The band of the Si-O stretch of OH bonded to Hf and Si (one mode per cell) at the reacting site after the step O-Hf(OMe)3* + H2O → O-Hf(OH)(OMe)2* + MeOH (earlier: Hf(OMe)4 monomer binds at O-H and loses OMe as MeOH) on α-cristobalite SiO$_2$(101) with a single-silanol density of 4.9 nm⁻² (computational cell 1.6 nm² in area) was studied in r2SCAN+rVV10 (remark: not checked against measurements; the product may have lower forms), where its IR intensity per cell with the field normal to the surface equals 58 km/mol.